DFT results

Ir2Co [C2/m], (100) surface, 4.7 Å film
functional: r²SCAN
surface energy: 2.98 J m⁻²

IrRh2Co4 [C2/m], (100) surface, 4.2 Å film
functional: HSE
remark: doubtful: it includes the strain energy of another functional's geometry
surface energy: 2.00 J m⁻²

Nb4VSn2(10-11) [R-3m], 8.0 Å film
functional: HSE
remark: doubtful: it includes the strain energy of another functional's geometry
surface energy: 2.29 J m⁻²

CuInS2 [R3m], (11-20) surface, 3.9 Å film
functional: GGA-PBEsol
surface energy: 0.34 J m⁻²

RuSb(010) [Pnma], 5.7 Å film
functional: r²SCAN
surface energy: 1.65 J m⁻²

ThFe2Ge2(101) [I4/mmm], 7.5 Å film
functional: GGA-PBEsol
surface energy: 1.99 J m⁻²

PtPd4Cu4(001) [I4/mmm], 3.7 Å film
functional: GGA-PBEsol
surface energy: 1.91 J m⁻²

IrBiP(001) [P21/c], 8.8 Å film
functional: LDA
remark: doubtful: it includes the strain energy of another functional's geometry
surface energy: 1.43 J m⁻²

Pt3Te8(0001) [R-3], 10.8 Å film
functional: GGA-PBEsol
surface energy: 0.47 J m⁻²

AlBNP(11-20) [P3m1], 7.9 Å film
functional: LDA
remark: doubtful: it includes the strain energy of another functional's geometry
surface energy: 1.64 J m⁻²

Ag3Te2(001) [P-421m], 20.5 Å film
functional: BLYP
remark: doubtful: it includes the strain energy of another functional's geometry
surface energy: 0.12 J m⁻²

MgLaSc2Pd4(11-20) [R-3m], 9.1 Å film
functional: r²SCAN
surface energy: 1.21 J m⁻²

YTlGeBr6(11-20) [P312], 14.4 Å film
functional: GGA-PBEsol
surface energy: 0.19 J m⁻²

Ni4ZnO5(100) [C2/m], 12.8 Å film
functional: rigid-ion Morse (force field)
remark: not the ground state
surface energy: 2.96 J m⁻²

Zr3O(10-10) [R-3c], 6.5 Å film
functional: HSE
remark: doubtful: it includes the strain energy of another functional's geometry
surface energy: 1.94 J m⁻²

MnCo5Zn2(100) [I4/mmm], 4.0 Å film
functional: HSE
remark: doubtful: it includes the strain energy of another functional's geometry
surface energy: 1.27 J m⁻²

Sr5Ga2 [C2/c], (001) surface, 4.0 Å film
functional: PET-OMAD-S (machine-learned potential)
surface energy: 0.43 J m⁻²

Co3Ni2(11-20) [R-3m], 7.3 Å film
functional: MEAM (force field)
surface energy: 2.03 J m⁻²

RbLiHgF6(11-20) [P312], 5.4 Å film
functional: r²SCAN
remark: doubtful: it includes the strain energy of another functional's geometry
surface energy: 0.22 J m⁻²

Ti2NbRu6Al3(10-10) [P-3m1], 11.1 Å film
functional: HSE
remark: doubtful: it includes the strain energy of another functional's geometry
surface energy: 2.86 J m⁻²

W3Mo3Al2(10-10) [R32], 10.1 Å film
functional: LDA
remark: doubtful: it includes the strain energy of another functional's geometry
surface energy: 3.49 J m⁻²

Rb2NiBr5(100) [I4mm], 7.4 Å film
functional: r²SCAN
surface energy: 0.14 J m⁻²

Pt3Ag7 [Pmm2], (110) surface, 4.6 Å film
functional: HSE12s
remark: doubtful: it includes the strain energy of another functional's geometry
surface energy: 0.99 J m⁻²

Sc4ZrNi5(101) [P4/mmm], 9.2 Å film
functional: HSE
remark: doubtful: it includes the strain energy of another functional's geometry
surface energy: 1.80 J m⁻²